clean TiN (100) facet, H2 adsorbed on a full inhibitor layer of methanethiol (bound by MeSH → CH3S* + ½ H2; 6.2 per nm²), 1.78 nm² cell / r2SCAN+rVV10 (remark: this method missed its lab check on layers' densities and losses) / molecular ΔE_ads (negative for binding): -0.14 eV
OH-terminated amorphous HfO2 (6.7 OH nm⁻²), HfCl4 adsorbed on a full inhibitor layer of butanoic acid (bound by nPrCOOH + OH* → C4H7O2* + H2O; 5.0 per nm²), 1.19 nm² cell / HSE06-D3(BJ)//r2SCAN+rVV10 (remark: not checked against measurements; one patch of a glass that a learned potential made) / molecular ΔE_ads (negative for binding): -0.55 eV